First-principles data

Task: estimate the DFT-r2SCAN result for a neutral Pd vacancy (site 1 of 5) in VCrPd14 in P4/mmm (32-atom cell).
Answer: density of states within about 0.4 eV of the Fermi level 1.200 states/eV per atom, spin polarisation near the Fermi level 30.28 %, net spin moment of the cell 7.131 μB and largest spin moment on one atom 3.396 μB